Calculated properties

Crystal; Symmetry; Case; Method; Result
Er3Ni6Ga2; Im-3m; -; r2SCAN; "mean Bader basin volume (Er) 17.3 Å³; mean Bader basin volume (Ni) 13.9 Å³; mean Bader basin volume (Ga) 16.7 Å³"
CsYGeI6; P312; -; r2SCAN+rVV10 shifted to the HSE06 gap; "onset of direct absorption at 1 per μm 3.79 eV; calculated onset above band gap 0.01 eV; onset of direct absorption at 10 per μm 3.80 eV; direct absorption at 589 nm 0.00 per μm; efficiency of an ideal solar cell 0.5 μm thick by direct absorption 0.3 %"
TaICl3; Immm; -; r2SCAN+rVV10; "field gradient Vzz (Ta) -15.4 ×10²¹ V/m²; field gradient's asymmetry (Ta) 0.41; quadrupole coupling size (Ta) 1177 MHz; highest NQR line (Ta) 248 MHz; field gradient Vzz (I) -42.7 ×10²¹ V/m²; field gradient's asymmetry (I) 0.33"
NpBr3; P63/m; -; r2SCAN+U; magnetisation 0.38 T
Hf3Ni4Ge4; Immm; -; r2SCAN; bulk modulus 173 GPa
MnTcBr6; P-31m; -; r2SCAN+U+rVV10; "quadrupole coupling size (Tc) 1.84 MHz; highest NQR line (Tc) 0.306 MHz; field gradient Vzz (Br) 29.5 ×10²¹ V/m²; field gradient's asymmetry (Br) 0.76; quadrupole coupling size (Br) 220 MHz; highest NQR line (Br) 120 MHz"
Mg2CdZn2S5; I-4m2; -; r2SCAN; "elastic constant (C11) 108 GPa; elastic constant (C12) 33.8 GPa; elastic constant (C13) 57.0 GPa; elastic constant (C33) 88.3 GPa; elastic constant (C44) 32.9 GPa; elastic constant (C66) 13.9 GPa"
ZrNb3Fe8; R3m; -; r2SCAN; states at the Fermi level 0.85 per eV per atom
C11H16N6O6; P-1; -; r2SCAN+rVV10; "electrons per atom (filled shells, C 2p) 2.4; band centre from the valence band top (filled shells, C 2p) -4.98 eV; electrons per atom (filled shells, H 1s) 0.5; band centre from the valence band top (filled shells, H 1s) -6.65 eV; electrons per atom (filled shells, O 2p) 4.8; band centre from the valence band top (filled shells, O 2p) -3.31 eV"
Ba16Re6O37; C2/m; -; r2SCAN; "mean Bader basin volume (Ba) 23.4 Å³; mean Bader basin volume (Re) 8.5 Å³; mean Bader basin volume (O) 14.2 Å³"
ZrCl4; Pca21; -; r2SCAN+rVV10; "electron mass (along a) 2.9 m_e; electron mass (along b) 4.9 m_e; electron mass (along c) 15 m_e"
Ba6NiPt2; C2/m; -; r2SCAN+rVV10; "mean Bader charge (Ba) 0.83 e; mean Bader charge (Ni) -1.48 e; mean Bader charge (Pt) -1.75 e"
Sr2Zn3InSn4; P-4m2; 119Sn Mössbauer spectrum; r2SCAN; mean isomer shift against CaSnO3 or SnO2 2.06 mm/s
Hf2Pd9Ga; P4/mmm; -; r2SCAN; "plasma frequency 2.96 eV; rms Fermi velocity 5.18 ×10⁵ m/s; resistivity times mean free path 31.2 ×10⁻¹⁶ Ω m²; lowest plasma frequency 2.64 eV; highest plasma frequency 3.11 eV; resistivity times mean free path along best axis 28.3 ×10⁻¹⁶ Ω m²"
Ca2Pd6As; R-3m; -; r2SCAN; "shear modulus 32.6 GPa; Young's modulus 89.4 GPa; Poisson ratio 0.37; density 8.14 g/cm³; hydrostatic bulk modulus 115 GPa; universal anisotropy index 0.36"
Na3LaY2Se6; C2/m; -; r2SCAN+rVV10; energy of formation -2.00 eV/atom
AuZnIn2; Amm2; -; r2SCAN; "plasma frequency 8.10 eV; rms Fermi velocity 13.2 ×10⁵ m/s; resistivity times mean free path 10.2 ×10⁻¹⁶ Ω m²; lowest plasma frequency 7.48 eV; highest plasma frequency 8.41 eV; resistivity times mean free path along best axis 9.27 ×10⁻¹⁶ Ω m²"
CrMn2C; P21/m; -; r2SCAN; "mean Bader charge (Cr) 0.68 e; mean Bader charge (Mn) 0.42 e; mean Bader charge (C) -1.52 e"
NaNp2F8; P-1; -; r2SCAN+U; "sizes of spin moments (with spin-orbit coupling, Np) 2.93 μB; net spin moment (with spin-orbit coupling) 6.75 μB per formula unit"
MnRuPtAl; F-43m; -; r2SCAN; sizes of spin moments (with spin-orbit coupling, Mn) 3.79 μB
C30H30N2O16Y2; P-1; -; r2SCAN+rVV10 shifted to the HSE06 gap; "refractive index at 589 nm (at 50° from c) 1.72; refractive index at 589 nm (at 12° from a) 1.76; refractive index at 589 nm (at 21° from b) 1.79"
CaLa8Ir4; C2/m; -; r2SCAN; bulk modulus 35 GPa
Mo2NiPt; Pmmn; -; r2SCAN; "electrons per atom (filled shells, Mo 4d) 5.3; band centre from the Fermi level (filled shells, Mo 4d) -2.84 eV; electrons per atom (filled shells, Ni 3d) 8.8; band centre from the Fermi level (filled shells, Ni 3d) -2.21 eV; electrons per atom (filled shells, Pt 5d) 8.8; band centre from the Fermi level (filled shells, Pt 5d) -4.54 eV"
TlSeO4; R32; -; r2SCAN+SOC; "valence spin splitting 0.00 meV; conduction spin splitting 0.00 meV"